crystal	space group	system	method	remark	result
the gas-phase dissociative electron attachment e⁻ + Si(NMe2)(OMe)3 → Si(NMe2)(OMe)2⁻ + OCH3	-	-	ωB97M-V//ωB97X-D3(BJ)	not checked against measurements	thermochemical threshold energy at 0 K 3.90 eV
low-density amorphous structure of InGaZnO₄ at 5.24 grams per cubic centimetre	-	O atom (neighbours Ga at 1.94 Å (which has 3 O), Zn at 1.95 Å (4 O), In at 2.04 Å (5 O); 2.61 Å from the defect) at an O vacancy holding one H (charge -1; as H on metal; the missing O was bonded to 2 Ga and 1 Zn; nearest metals Ga at 1.4 Å, Ga at 1.4 Å, Zn at 1.9 Å, Ga at 3.8 Å and In at 3.8 Å)	LAK ΔSCF on r2SCAN geometries	not checked against measurements; a learned potential made the glass; metals trap two of the electrons, and in HSE06 such forms are almost never as stable as charge +1; without the cell's charged background, about 0.2 eV higher per unit of positive charge	core-level O 1s binding-energy shift (relative to its element's mean in the defect-free film) -0.48 eV
elementary step CH₂C(O)CHC(O)CHO* + O* → CH₂C(O)CHC(O)CO* + OH* on Cu(111)	-	-	RPBE//rev-vdW-DF2	not checked against measurements	reaction energy (each species adsorbed separately) -0.30 eV
cyclo-CH₂CH₂CH₂CH₂CH₂CH adsorbed on Co(0001)	-	-	rev-vdW-DF2	-	net Bader charge on the adsorbate -0.30 e; work function change on adsorption (one adsorbate per 0.85 nm²) -0.92 eV; highest harmonic wavenumber of the adsorbate 2965 cm-1
decomposition of surface-bound CH₃CH₂CHC to surface-bound CH₃CHCHC and hydrogen adatom on Rh(111)	-	-	rev-vdW-DF2	this method missed its lab check	activation barrier from the adsorbed reactant 0.73 eV
180° wall between polar domains on the (314̄0) plane of wurtzite InN	-	an IDB* broken by a kink at every 3.5 cells, which steps forward by shifting these kinks along, with both directions across the polar axis strained by -4%	HSE06 on r2SCAN+rVV10 geometries	not checked against measurements	wall energy 274 mJ/m²; barrier for the whole wall to move one step 157.5 mJ/m²
gaseous ScH	-	name: scandium monohydride	ωB97M-V//ωB97X-D3(BJ)	not checked against measurements; a ground state's spin is unsure; spin-contaminated; not a one-electron transition, so may not be a spectrum's first strong band	vertical ionization energy 6.21 eV
F atom adsorbed on Ru(0001) at a F precoverage of 9.8 nm⁻²	-	surface cell area 1.02 nm²	rev-vdW-DF2	-	shortest bond from adsorbate F to surface Ru 1.91 Å
HfO₂ in the polar orthorhombic Pca2_1 phase	-	(001)-oriented film under 0% epitaxial (biaxial) strain, coherent switching in which polar and spacer layers interchange	r2SCAN+rVV10	not checked against measurements	switching barrier 88.6 meV per formula unit; spontaneous polarization (half the charge switched along c) 54.0 μC/cm²
Ti(CH3CH(CH3)O)3 adsorbed on Si-terminated C49-TiSi2(021) (axes a < c < b)	-	-	r2SCAN+rVV10//rev-vdW-DF2	the same calculation in rev-vdW-DF2 missed its lab check	formation energy (against Ti(s), CH4(g), H2O(g) and H2(g)) 1.57 eV
W at the bcc Mo Σ13 (431)[1̄11] symmetric tilt boundary	-	one Mo atom replaced by solute per 1.01 nm² of GB, 3.5 Å from the boundary plane	DFT-r2SCAN	this method missed its lab check	segregation energy from a substitutional site in bulk Mo (negative if bound) 0.02 eV
beta-Si₃N₄ (0001) surface, 6.0 NH₂/nm² + 6.0 NH/nm²	-	reaction N-SiH3* + NH3 → N-SiH2(NH2)* + H2 (co-reactant's ligand exchange; following N-H* + SiH3(NiPr2) → N-SiH3* + HNiPr2; the grafted Si is bonded to one NH of the surface), 1.50 nm² surface cell	r2SCAN+rVV10	this method missed its lab check on barriers	activation barrier (from the adsorbed state) 1.34 eV; transition-state energy (relative to the separated reactants) 1.07 eV; reverse barrier (from the adsorbed products) 1.65 eV
EtSH adsorbed on fluorinated bixbyite Y2O3(111), with 3.1 bridging F per nm²	-	coverage 0.52 per nm², intact	ωB97M-V//r2SCAN+rVV10	not checked against measurements; at best metastable, as a reacted form is lower in r2SCAN+rVV10	adsorption energy (negative if bound) -1.01 eV
a-InGaZnO (In:Ga:Zn = 1:3:2)	-	O atom (bonded to 1 In and 2 Ga; 3.81 Å from the defect) at an O vacancy holding one H (charge +1; as H on metal; the missing O was bonded to 1 In, 1 Ga and 1 Zn; nearest metals Zn at 1.8 Å, In at 2.2 Å, Ga at 2.7 Å, Zn at 3.3 Å and Zn at 3.7 Å)	HSE06 on r2SCAN geometries	such values missed their lab check; a learned potential made the glass	quadrupole coupling C_Q of ¹⁷O 6.29 MHz
bixbyite In2O3	Ia-3	C on O's site next to W on In's site, charge +1, C1 symmetry, local vibrational mode: the highest of 2, mainly a stretch of W-C	PBEsol at r2SCAN's lattice	its lab check passed, but had no case like this	harmonic wavenumber 964 cm-1
clean W(110) surface	-	N atom (in C5H15N2Si; bonded to 2 C and Si) of reacted SiMe2(NMe2)2 (split into C5H15N2Si (on W) and CH3 (on W)), surface coverage 0.88 nm⁻²	PBEsol ΔSCF on r2SCAN+rVV10 geometries	not checked against measurements; other products may be lower	core-level N 1s binding-energy shift (relative to N bonded to 2 C and Si in gaseous SiMe2(NMe2)2, after adding the adsorbate-free surface's work function) -0.47 eV
polar orthorhombic (Pca21) Hf0.5Zr0.5O2 with Ce on 6.25% of the cation sites	-	(111) film at -1% biaxial strain, one quasi-random Hf15Zr15Ce2O64 cell, uniform polarization reversal with the polar and spacer layers swapping roles	DFT (LDA)	not checked against measurements	energy of the reversed state relative to the start, with the dopants left in place -0.7 meV per formula unit; spontaneous polarization (half the charge switched along c) 54.9 μC/cm²
Si(111) with a full layer of F, one on each top Si atom	-	etch step (*Si)SiF3 + HF(g) → *SiH + SiF4(g) (HF breaking the last Si-Si back bond; once the site has reacted with 2 F2), 1.15 nm² surface cell	rev-vdW-DF2//r2SCAN+rVV10	r2SCAN+rVV10 missed its lab check on barriers; a lower path may exist; an adsorbed atom starts beneath the surface	activation barrier (from the adsorbed state) 1.51 eV; transition-state energy (relative to the separated reactants) 1.34 eV; reverse barrier (from the adsorbed products) 3.46 eV; overall barrier (largest rise from any state to a later one, desorption included) 1.51 eV
the reaction W(C6H6)2(g) + 2 SiHCl3(g) + 2 H2(g) → WSi2(s) + 2 C6H6(g) + 6 HCl(g)	-	-	r2SCAN+rVV10//rev-vdW-DF2	this method missed its lab check, putting depositions too far uphill	electronic reaction energy 1.12 eV; reaction free energy with each gas at 1 bar (200 °C) -0.92 eV; reaction free energy with each gas at 1 bar (300 °C) -1.34 eV; reaction free energy with each gas at 1 bar (400 °C) -1.75 eV
substitutional Ni at a top-layer Si site of the Si-terminated IrSi(011) surface	-	b < a < c setting	BEEF-vdW on rescaled rev-vdW-DF2 geometries	the same calculation in rev-vdW-DF2 missed its lab check on pure metals	substitution energy (Ni taken from ferromagnetic solid Ni, Si returned to solid Si) 1.97 eV; segregation energy (from the like site 4.5 Å deep, negative if this site is favored) -0.65 eV
NiAs-type BiPt	P6₃/mmc, No. 194	at the r2SCAN equilibrium geometry	LAK + Boltzmann transport with a constant mean free path	not checked against measurements	transverse orbital magnetoresistance Δρ/ρ (averaged over three axes, with field times mean free path at 100 T nm) 1.2 %; transverse orbital magnetoresistance Δρ/ρ (averaged over three axes, with field times mean free path at 1000 T nm) 28 %; longitudinal orbital magnetoresistance Δρ/ρ (averaged over three axes, with field times mean free path at 100 T nm) 0.59 %; longitudinal orbital magnetoresistance Δρ/ρ (averaged over three axes, with field times mean free path at 1000 T nm) 13 %
HfF₄ bulk phase	C2/c	etch reaction HfF4(s) + 2 CF3COOH(g) → HfF2(CF3COO)2(g) + 2 HF(g)	HSE06-D3(BJ)//r2SCAN+rVV10	only r2SCAN+rVV10 has a lab check's verdict	overall reaction energy per atom removed 2.79 eV
ligand dissociation step Al(L)Cl* → AlCl* + L* (L = N,N'-dimethylacetamidinate) on the Al/Co-terminated CoAl(110) slab	-	Me-amd: N,N'-dimethylacetamidinate	RPBE//rev-vdW-DF2	-	activation barrier from the adsorbed reactant 0.72 eV
aqueous cleavage of the Si-O bond of Si(CH3)2(CH2OC(O)(C(CH3)(=CH2)))-OCH3 by acid hydrolysis with H3O⁺	-	3 extra explicit H2O, [etchant] = 1 M, associative pathway	r2SCAN-D4/SMD//B3LYP-D4	this method missed its lab check; the change with temperature is unreliable	log10 of the Eyring rate per bond in s⁻¹ (80 °C, 1 mol/L of etchant) 2.7; log10 of the Eyring rate per bond in s⁻¹ (160 °C, 1 mol/L of etchant) 2.6
gaseous Ir(OH)2⁺	-	singlet, cation of: dihydroxoiridium	ωB97X-D3(BJ)	-	Hirshfeld charge on the Ir atom 0.58 e; Hirshfeld charge on each hydroxo ligand 0.21 e
[MoOCl₂(OH)(H₂O)₂] dissolved in water	-	spin-1/2, in a distorted octahedral environment	B3LYP-D4/C-PCM with no outer waters	-	shortest bond length from Mo to Cl 2.358 Å; longest bond length from Mo to Cl 2.420 Å; bond length from Mo to oxo 1.672 Å; bond length from Mo to hydroxide 1.931 Å; shortest bond length from Mo to water 2.172 Å; longest bond length from Mo to water 2.379 Å
MnCl₂ (101̄4)	-	reaction Mn* + 2 Cl* + TMEDA(g) → Mn vacancy + MnCl2(TMEDA)(g) (TMEDA = tetramethylethylenediamine) at a top Mn atom (originally bonded to 5 Cl), 1.58 nm² surface cell	RPBE//r2SCAN+rVV10	not checked against measurements	overall reaction energy per atom removed -0.16 eV
appearance of Br⁺ from gaseous BBr₂(SH) under electron impact (co-products: BBr(SH) + 2 e⁻)	-	-	PBE0-D3(BJ)//ωB97X-D3(BJ)	not checked against measurements	thermochemical threshold energy at 0 K 15.93 eV
α-quartz SiO₂	P3₂21, No. 154	complex formed by B replacing Si and C replacing O, minimum-energy configuration at every charge state	DFT-HSE06	its two charges lie on unlike sites or axes; not checked against measurements	transition level above valence band (0/-1) 5.18 eV; pressure coefficient of the transition level's height above the valence band (0/-1) 109 meV/GPa; pressure coefficient of the transition level's depth below the conduction band (0/-1) -4 meV/GPa
InNi₂Ti₂	P4₂/mnm, No. 136	at the r2SCAN equilibrium geometry	r2SCAN + Boltzmann transport with a constant mean free path	this method missed its lab check; so anisotropic that a polycrystal's value can lie far from the mean	apparent carrier density from the size of the mean Hall coefficient at 295 K 1.19 ×10²² cm⁻³; Hall mobility at 295 K per nm of mean free path 3.26 cm²/(V s)
Ta	Im-3m	H trapped at a vacancy, H next to 5 Ta	DFT-r2SCAN	-	vibrational energy ħω of H in the fixed host (lowest of three modes) 61 meV; vibrational energy ħω of H in the fixed host (middle of three modes) 61 meV; vibrational energy ħω of H in the fixed host (highest of three modes) 175 meV
tetragonal polymorph of HfO₂ (P42/nmc) with 6.25% of its cation sites taken by Sc and 6.25% by Ta	-	fully relaxed, single Hf₂₈Sc₂Ta₂O₆₄ SQS	r2SCAN+rVV10	-	effective coordination number of Sc 6.0; mean bond length of Sc 2.140 Å; effective coordination number of Hf 6.5; mean bond length of Hf 2.132 Å; effective coordination number of Ta 5.8; mean bond length of Ta 2.007 Å